According to SevenNet-l3i5 (machine-learned potential), rhombohedral Ag5H4F (R-3m, rhombohedral) has a mean atomic volume of 11.7 A^3/atom.
At the r²SCAN+SOC level, trigonal Sn11C (P3m1, trigonal) shows a mean atomic volume of 32.1 A^3/atom.
According to r2SCAN meta-GGA, monoclinic CsI2 (C2/m, monoclinic) ((100) in-plane biaxial strain of +2%) has a mean atomic volume of 57.4 A^3/atom.
According to N12, monoclinic ordered CdS0.75Te0.25 (Cm, monoclinic) (-1.5% strain applied along the [100] axis) has a mean atomic volume of 26.9 A^3/atom.
At the r²SCAN+D4 level, trigonal SrAg2Se2 (P-3m1, trigonal) shows a mean atomic volume of 24.5 A^3/atom.
According to HSE03, tetragonal Mn3FeAl4 (P4/mmm, tetragonal) ((110) in-plane biaxial strain of -1.5%) (remark: doubtful: it relaxed to a cell whose proportions differ from the given one's by over 8%) has a mean atomic volume of 14.2 A^3/atom.
At the HSE06 hybrid DFT level, ScMo5 (C2/m) shows a mean atomic volume of 16.1 A^3/atom.
According to DFT (PBEsol), MgSbS2Br (C2/m) has a mean atomic volume of 22.7 A^3/atom.